DFT results

formula & space group & case & functional & net magnetic moment μ [μ_B/atom] \\
\hline
CrPS4 & C2/m & - & SCAN+rVV10 & 0.5 \\
Pt$_5$Ni$_7$ (001) & C2/m, no. 12 & 16.4 Å film & PBEsol & 0.5 \\
FePt2Ni & I-4m2 & (100) surface, 9.3 Å film & r²SCAN & 1.2 \\
Fe$_4$PdPtNi$_{10}$ & P2/m, no. 10 & - & EV93 & 1.2 \\